Calculated properties

[ωB97M-V/C-PCM//B3LYP-D4] the aqueous cleavage of the Si-N bond of Si(OH)3-NHSi(OH)3 (a cluster model of silicon nitride) by two HF, 3 further explicit waters, etchant at 1 mol/L, its parts already together, associative path (remark: this method missed its lab check; the change with temperature is unreliable; ωB97M-V's Si-N barriers are far below those from measured etch rates): log10 of the pseudo-first-order Eyring rate constant per bond in s⁻¹ at 80 °C and 1 mol/L preassociated etchant = 4.9
[ωB97M-V/C-PCM//B3LYP-D4] Si-Cl bond breaking on halogen-etched silicon with H2O as the attacking species (Si(SiH3)3-Cl cluster, aq.), pure water, 2 explicit water molecules added, via the associative pathway (remark: this method missed its lab check; the change with temperature is unreliable): per-bond log10 TST rate (rate in s⁻¹) in water alone at T = 80 °C = 6.6, per-bond log10 TST rate (rate in s⁻¹) in water alone at T = 160 °C = 6.1
[ωB97M-V/C-PCM//B3LYP-D4] Si–Si oxidation by HO2⁻(aq) in silicon modeled as the SiF3-SiH2F cluster, 3 additional explicit water molecules, 1 M etchant, stepwise oxidation (remark: this method missed its lab check; the change with temperature is unreliable): common logarithm of the transition-state theory (TST) rate per bond per second in 1 molar etchant at 80 °C = 5.8
[LC-ωPBE-D3(BJ)/SMD//B3LYP-D4] the aqueous cleavage of the In-As bond of In(OH)2(H2O)-AsH2 (a cluster model of InAs) by water, 4 further explicit waters, in pure water, hydrolysis (remark: this method missed its lab check; the change with temperature is unreliable; the metal has fewer neighbors than in many solids, so may react far more easily than its film; the metal may hold too few waters; ωB97M-V's barriers on metals are below measured ones): per-bond log10 TST rate (rate in s⁻¹) in water alone at T = 80 °C = 0.2, per-bond log10 TST rate (rate in s⁻¹) in water alone at T = 160 °C = 0.6
[ωB97M-V/C-PCM//B3LYP-D4] Si-Si bond breaking in SiF2-Si by OH⁻/N(CH3)4⁺ in water, edge site, ten-atom Si cage with H termination, (100)-face cluster model, 3 additional explicit water molecules, 1 M preassociated etchant, associative pathway (remark: this method missed its lab check; the change with temperature is unreliable; rough, as its top isn't a saddle): log10 of the pseudo-first-order Eyring rate constant per bond in s⁻¹ at 80 °C and 1 mol/L preassociated etchant = 5.4
[PBE0-D3(BJ)/SMD//B3LYP-D4] aqueous-phase reaction of F⁻ with SiH(SiH3)2-SiH3 (Si cluster model) that breaks the Si-Si bond, no extra explicit waters, [etchant] = 1 mol/L, by an associative mechanism (remark: this method missed its lab check; the change with temperature is unreliable; rough, as its top isn't a saddle; with so few waters the barrier may be far off): common logarithm of the transition-state theory (TST) rate per bond per second in 1 molar etchant at 80 °C = 2.1
[LC-ωPBE-D3(BJ)/SMD//B3LYP-D4] aqueous cleavage of the Si-C bond of SiF3-CH2SiH3 (a cluster model of SiC or SiCO) by OH⁻ with N(CH3)4⁺, 3 additional explicit water molecules, 1 M preassociated etchant, associative pathway (remark: this method missed its lab check; the change with temperature is unreliable): log10 of the pseudo-first-order Eyring rate constant per bond in s⁻¹ at 80 °C and 1 mol/L preassociated etchant = -8.3
[LC-ωPBE-D3(BJ)/SMD//B3LYP-D4] the aqueous oxidation of the Si-As bond of SiH2(OH)-AsH2 (a cluster model of arsenic-doped silicon) by H2O2 with HCl, 3 further explicit waters, etchant at 1 mol/L, its parts already together, multistep oxidation (remark: this method missed its lab check; the change with temperature is unreliable): log10 of the pseudo-first-order Eyring rate constant per bond in s⁻¹ at 80 °C and 1 mol/L preassociated etchant = -3.6
[ωB97M-V/C-PCM//B3LYP-D4] the aqueous cleavage of the Ge-Si bond of GeH2(SiH3)-SiH3 (a cluster model of SiGe) by HF2⁻, no further explicit waters, etchant at 1 mol/L, direct path with no adduct (remark: this method missed its lab check; the change with temperature is unreliable; with so few waters the barrier may be far off; ωB97M-V's barriers for Ge and SiGe are far above those from measured etch rates): common logarithm of the transition-state theory (TST) rate per bond per second in 1 molar etchant at 80 °C = -9.1
[LC-ωPBE-D3(BJ)/SMD//B3LYP-D4] the aqueous cleavage of the Si-Si bond of SiF3-Si(OH)3 (a cluster model of silicon) by OH⁻, 3 further explicit waters, etchant at 1 mol/L, associative path (remark: this method missed its lab check; the change with temperature is unreliable): common logarithm of the transition-state theory (TST) rate per bond per second in 1 molar etchant at 80 °C = -3.4
[LC-ωPBE-D3(BJ)/SMD//B3LYP-D4] HF-aided water scission of the Si-O bond in Si(OH)3-OH, in the aqueous phase, associative pathway, 3 additional explicit waters, etchant concentration 1 mol/L (remark: this method missed its lab check; the change with temperature is unreliable): common logarithm of the transition-state theory (TST) rate per bond per second in 1 molar etchant at 80 °C = -1.0
[ωB97M-V/C-PCM//B3LYP-D4] NbO(OH)2-NHNbO(OH)2 + HCl reaction in water (Nb–N cleavage, cluster model of an oxidized Nb nitride surface), 1 M pre-complexed etchant, +3 explicit H2O, new metal-ligand bond forms first (remark: this method missed its lab check; the change with temperature is unreliable; the metal has fewer neighbors than in many solids, so may react far more easily than its film; the metal may hold too few waters; ωB97M-V's barriers on metals are below measured ones; forms with a further bridge, which can be much lower, were left out): log10 of the pseudo-first-order Eyring rate constant per bond in s⁻¹ at 80 °C and 1 mol/L preassociated etchant = 8.2